Computed values

| formula | case | method | remark | (+4/+3) thermodynamic transition level above the valence band edge [eV] | (+4/+3) thermodynamic transition level below the conduction band edge [eV] | (+3/+2) thermodynamic transition level above the valence band edge [eV] | (+3/+2) thermodynamic transition level below the conduction band edge [eV] | (+2/0) thermodynamic transition level above the valence band edge [eV] | (+2/0) thermodynamic transition level below the conduction band edge [eV] |
|---|---|---|---|---|---|---|---|---|---|
| ferroelectric orthorhombic HfO2 | N_O center, on the 4a site with 3 Hf + 1 O neighbours at a mean 2.21 Å | r²SCAN with HSE06 band edges | the host's gap may be too narrow; this method missed its lab check | 0.79 | 5.29 | 1.29 | 4.79 | 1.58 | 4.51 |